Calculated properties

A (100) slab of Nb7Ti in I4/mmm, No. 139 (slab thickness = 4.6 Å) was studied in HSE06 (remark: doubtful: it includes the strain energy of another functional's geometry), where its E_surf equals 2.21 J/m².

A (11-20) slab of PdCo4 in R-3m, No. 166 (slab thickness = 5.1 Å) was studied in SevenNet-l3i5 (machine-learned potential), where its E_surf equals 2.18 J/m².

Within MACE-MPA-0 (machine-learned potential), the (110) surface of Ti3Pd2 in P4/mmm (6.0 Å film) is found to have an E_surf of 1.71 J/m².

A (10-10) slab of Ga2Cu2LaMg in P-3m1, No. 164 (slab thickness = 11.0 Å) was studied in HSE06 (remark: doubtful: it includes the strain energy of another functional's geometry), where its E_surf equals 1.35 J/m².